Mn4ScAs2 in No. 136 by r²SCAN → n(Sc 3d) per atom summed over filled states 2.0, occupied Sc 3d band center relative to the Fermi level -2.31 eV, n(Mn 3d) per atom summed over filled states 5.7, occupied Mn 3d band center relative to the Fermi level -2.93 eV, n(As 4s) per atom summed over filled states 1.6, occupied As 4s band center relative to the Fermi level -12.62 eV